At the DFT (r2SCAN) level, Au5Mn2 [No. 12] (moments aligned ferromagnetically) shows a net spin moment of 1.26 μ_B/atom.